formula; space group; theory; result
Ba2Cu2Cr2TeS5; Pm, no. 6; DFT (r2SCAN); "mean distance from Te to its 3 nearest neighbours 2.687 Å; mean distance from S to its 3 nearest neighbours 2.435 Å"
Sb2Te2Se; Cm; r2SCAN+D3(BJ); "mean distance from Te to its 3 nearest neighbours 3.012 Å; mean distance from Se to its 3 nearest neighbours 2.918 Å"
Nb2Te3Se3; Pm; r2SCAN+D3(BJ); "mean distance from Te to its 3 nearest neighbours 2.826 Å; mean distance from Se to its 3 nearest neighbours 2.690 Å"
Cs3Bi3S3Te2Se; Cm, no. 8; hybrid DFT (HSE06); "mean distance from Te to its 3 nearest neighbours 3.120 Å; mean distance from Se to its 3 nearest neighbours 2.945 Å"
K2Cd2STe2; C2/m, no. 12; DFT (r2SCAN); mean distance from Te to its 3 nearest neighbours 2.894 Å
NbW2S3Te2Se; Cm; r2SCAN+D3(BJ); "mean distance from Te to its 3 nearest neighbours 2.753 Å; mean distance from Se to its 3 nearest neighbours 2.559 Å"
Ga2Al2S2TeSe3; P1, no. 1; DFT (r2SCAN); mean distance from Te to its 3 nearest neighbours 2.628 Å
Zr2SeTe2S; Cm, no. 8; r2SCAN+D3(BJ); "mean distance from Te to its 3 nearest neighbours 2.915 Å; mean distance from S to its 3 nearest neighbours 2.550 Å"
Bi4STe2Se3; Cm, no. 8; HSE06+D3; "mean distance from Te to its 3 nearest neighbours 3.101 Å; mean distance from Se to its 3 nearest neighbours 2.929 Å"
K2Sc2TeSeS2; Cm, no. 8; DFT (r2SCAN); "mean distance from Te to its 3 nearest neighbours 2.908 Å; mean distance from Se to its 3 nearest neighbours 2.727 Å"
In2TeS4; C2/m, no. 12; HSE06+D3; "mean distance from Te to its 3 nearest neighbours 2.702 Å; mean distance from S to its 3 nearest neighbours 2.560 Å"
Ni2CuTeS5; Cm; r2SCAN+D3(BJ); "mean distance from Te to its 3 nearest neighbours 2.560 Å; mean distance from S to its 3 nearest neighbours 2.305 Å"